Calculated properties

orthorhombic Cu2Fe [Fmmm], -0.75% isotropic strain within the (001) plane by PBEsol (remark: not the ground state) => magnetic moment 0.00 Bohr magnetons per atom
monoclinic OsHBr2Cl4 [C2/m] by LDA => magnetic moment 0.37 Bohr magnetons per atom